1. aqueous-phase [Zn(H3SiO4)(OH)(H2O)4], octahedral, singlet, ligand bound by 1 O, protonated at O ×3; ligand, in any protonation state: silicate: B3LYP-D4/C-PCM with 12 explicit outer waters ⟨r(Zn–O_lig)⟩ 2.083 Å, Zn–O(H) bond length (avg.) 2.058 Å, mean Zn–O(aqua) distance 2.201 Å, number of hydrogen bonds donated to outer-sphere water molecules 9, H-bond count with outer waters (solute as acceptor) 7